Simulation summary

monoclinic La2AgSi2 (C2/m) by r2SCAN meta-GGA => heat of formation -0.7 eV/atom
Mg5Cu (P-62m) by DFT-LDA (remark: doubtful: it includes the strain energy of another functional's geometry) => heat of formation 0.1 eV/atom
tetragonal Sc2Pt11AuIn2 (I4/mmm) by GGA-PBEsol => heat of formation -0.7 eV/atom
monoclinic InAl3AsSb3 (Cm) by PET-OMAD-S (machine-learned potential) => heat of formation -0.2 eV/atom
orthorhombic HfAuN (Pmmn) by HSE06 hybrid DFT (remark: doubtful: it includes the strain energy of another functional's geometry) => heat of formation -1.1 eV/atom
monoclinic Mg2MoWSe8 (P2) by GGA-PBEsol => heat of formation -0.4 eV/atom
monoclinic Sn2ZrF8 (C2/m) by DFT-LDA (remark: doubtful: it includes the strain energy of another functional's geometry) => heat of formation -3.1 eV/atom
SrMg2O3 (Immm) by r²SCAN+D3(BJ)-ATM => heat of formation -3.0 eV/atom
tetragonal Ru2CuAl3 (P4/nmm) by GGA-PBEsol => heat of formation -0.5 eV/atom
monoclinic In2Pd4SnSbBi2 (Cm) by PET-OMat-S (machine-learned potential) => heat of formation -0.3 eV/atom
CrRh2Co (I4/mmm) by GGA-PBEsol (remark: doubtful) => heat of formation 0.0 eV/atom
monoclinic YLu3S4Te2 (C2) by GGA-PBEsol (remark: doubtful: it relaxed to a cell whose proportions differ from the given one's by over 8%) => heat of formation -1.8 eV/atom